- Ir (space group Fm-3m), step along [1-10] on the (110) surface, unreconstructed, one layer high, from the vicinal (3 3 -1) surface with terraces 5.8 Å wide: PBEsol (remark: rough, as it depends on the slab's thickness; such dipoles came out smaller than the few measured ones) dipole moment per step-edge period μ_step (positive for a work function decrease) -0.052 D
- cubic Pt (space group Fm-3m, No. 225), close-packed ledge of type A, with a fourfold microfacet, on (111)-oriented surfaces, no reconstruction, monolayer-high, from the (335) vicinal surface with 8.8 Å wide terraces: PBEsol (remark: such dipoles came out smaller than the few measured ones) dipole moment per step-edge period μ_step (positive for a work function decrease) 0.076 D